Computed values

Calculations on an O atom (neighbours Ga at 2.04 Å (which has 5 O), Zn at 2.10 Å (5 O), In at 2.25 Å (5 O), In at 2.29 Å (5 O); 3.76 Å from the defect) at an O vacancy holding one H (charge -1; as H on metal; the missing O was bonded to 2 In and 2 Zn; nearest metals Zn at 1.9 Å, In at 2.0 Å, In at 2.5 Å, Zn at 2.8 Å and In at 3.5 Å) in amorphous InGaZnO4 quenched at 270 K/ps with HSE06 on r2SCAN geometries (remark: such values missed their lab check; a learned potential made the glass; metals trap two of the electrons, and in HSE06 such forms are almost never as stable as charge +1; includes a lasting rearrangement of the glass) yield a ¹⁷O quadrupolar coupling constant C_Q of -2.49 MHz and a η_Q of 0.28.
Calculations on an O atom (bonded to 3 In and 1 Zn; 1.60 Å from the defect) at interstitial H (charge -1; as a hydroxyl; nearest metals Zn at 2.4 Å, Zn at 2.5 Å, In at 2.5 Å, In at 2.6 Å and In at 2.7 Å) in amorphous In-Zn oxide (In:Zn = 1:1) with HSE06 on r2SCAN geometries (remark: such values missed their lab check; a learned potential made the glass; it may ionize in a larger cell; metals trap two of the electrons, and in HSE06 such forms are almost never as stable as charge +1; includes a lasting rearrangement of the glass) yield a ¹⁷O quadrupolar coupling constant C_Q of 1.57 MHz.
With LAK on r2SCAN geometries, we obtain for an O atom (bonded to 1 In, 1 Ga and 1 Zn; 3.29 Å from the defect) at an O vacancy (charge 0; the missing O was bonded to 3 In; nearest metals In at 1.3 Å, In at 1.9 Å, In at 2.6 Å, In at 3.6 Å and Zn at 3.8 Å) in amorphous In-Ga-Zn oxide (In:Ga:Zn = 3:1:2) (remark: such values missed their lab check; a learned potential made the glass; the sign means little, as η is near 1) a ¹⁷O quadrupolar coupling constant C_Q of -3.00 MHz.
With LAK on r2SCAN geometries, we obtain for an O atom (bonded to 3 In and 1 Ga at 1.86 to 2.44 Å) in amorphous InGaZnO_x (In/Ga/Zn molar ratio 5/1/3) (melt-quench model no. 2, without defects) (remark: such values missed their lab check; a learned potential made the glass; the sign means little, as η is near 1) a ¹⁷O quadrupolar coupling constant C_Q of 2.85 MHz.